DFT results

Task: estimate the SevenNet-0 (machine-learned potential) result for hexagonal Al3Pd2CuZr3 in P-62m (remark: doubtful: it relaxed to a cell whose proportions differ from the given one's by over 8%).
Answer: shear modulus (Hill average) 17.47 GPa, Young's modulus (Hill average) 50.14 GPa, elastic constant C11 154.3 GPa, elastic constant C12 122.5 GPa, elastic constant C13 121.9 GPa and elastic constant C33 127.7 GPa